- Ru (10$\bar{1}$2) grain boundary with C at interstitial site 2 and substitutional O at the tight site: r2SCAN E$_{seg}$ per defect -1.25 eV, grain-boundary energy γ$_{GB}$ -1.34 J/m2, GB expansion e$_{GB}$ 0.896 Å, resistance-area product 0.792 fΩ m²